DFT results

| compound | case | functional | remark | solute segregation energy to the energetically preferred site from a substitutional site in bulk NiSi (negative if bound) [eV] |
|---|---|---|---|---|
| Al substituting for Ni at the coincidence interface of Pnma NiSi(010) with Ta-terminated WC-type TaN(0001) | one solute atom per 1.42 nm², matched at 5:19 surface cells, rotated by 7.4°, TaN strained by 3.5% and -3% | DFT (PBEsol) | not checked against measurements; an idealized interface, with no sites tried inside the TaN | -1.83 |